Simulation summary

An In atom (neighbours O at 2.07, 2.13, 2.19, 2.20, 2.20 and 2.45 Å; nearest metal Zn at 2.93 Å; 4.3 Å from the defect) at interstitial H (charge 0; as H on metal; nearest metals Zn at 1.8 Å, Zn at 2.0 Å, In at 2.3 Å, Ga at 2.7 Å and Ga at 3.1 Å) in a-InGaZnO4 obtained at a quenching rate of 270 K ps⁻¹ was studied in r²SCAN (remark: a learned potential made the glass; this form is never the stable one in HSE06), where its net s spin on the atom (in its PAW sphere) equals -0.002 electrons, its net p spin on the atom (in its PAW sphere) equals 0.000 electrons and its net d spin on the atom (in its PAW sphere) equals 0.003 electrons.